DFT results

## BaAg2HfSe4 (I222), (010) surface, 11.4 Å film
SCAN results
calculated min. direct gap: 1.659 eV

## CaSrSi(110) surface (F-43m, #216), film 7.8 angstroms in thickness
GW (G₀W₀@r2SCAN) results
calculated min. direct gap: 1.006 eV